Computed values

Au1 Ge2 Pd1 (P2₁/m) was studied in r²SCAN, where its DOS at EF equals 0.29 per eV per atom.

In2 Ir3 Zn1 (P4/mmm) was studied in r²SCAN, where its nearest-neighbour Ir–Zn distance equals 2.65 Å and its nearest-neighbour Ir–In distance equals 2.76 Å.

Within r²SCAN, As2 P3 Sc6 Te1 (C2/m) (remark: metallic, and in good metals electrons carry most of the heat) is found to have a ratio of bulk to shear moduli (K/G) of 1.45, a longitudinal wave velocity of 6.40 km/s, a vt of 3.84 km/s, an average elastic wave velocity vm of 4.24 km/s, a Debye temperature (ΘD) of 463 K and a minimum lattice thermal conductivity of 1.0 W/(m·K).

Within r²SCAN, La1 Ni2 Si4 Y1 (Amm2) is found to have a B0 of 122 GPa.

Within r2SCAN+rVV10, YInBi2 (P4/mmm) is found to have a lightness (L*) of 84, an a* (CIELAB colour) of 1, a CIELAB b* of 5 and a CIELAB chroma C* of 5.

C₈H₂₄Cu₅N₃₄ (P-1) was studied in r2SCAN+rVV10, where its electron m* (∥ a) equals 40 m_e.

Within r²SCAN, La2Rh4Ge3Bi (P-4m2) is found to have a ħω_p (intraband, unscreened) of 3.91 eV, a minimum unscreened plasma energy over polarizations of 2.36 eV, a lowest-energy plasmon of 14.51 eV, a LSPR quality factor −ε′/ε″ (λ = 633 nm) of 0.17, a fraction of incident sunlight absorbed by an opaque specimen of 44 % and a luminous transmittance T_lum for a 10 nm thin film of 34 %.

Within r²SCAN, N2 Sr1 Ti1 (P4/nmm) is found to have a nearest-neighbour Ti–N distance of 1.82 Å and a nearest-neighbour Sr–N distance of 2.61 Å.